Simulation summary

Q: What does r2SCANh give for AlSbTe (Pm)?
A: The formation enthalpy is -0.38 eV atom⁻¹.

Task: estimate the DFT (PBE) result for PdTbZn (P-62m).
Answer: G 27.5 GPa and E-modulus 75 GPa

Task: estimate the r2SCAN+rVV10 result for Cs2I6NaRh (Fm-3m).
Answer: theoretical density 4.95 g/cm^3, E_hull (compound itself excluded from the hull) 48 meV per atom and cohesive energy (E_coh) 2.83 eV atom⁻¹

Task: estimate the r2SCAN+rVV10 result for Cr2H9Rb3 (R3m).
Answer: volume per atom 15.5 A^3/atom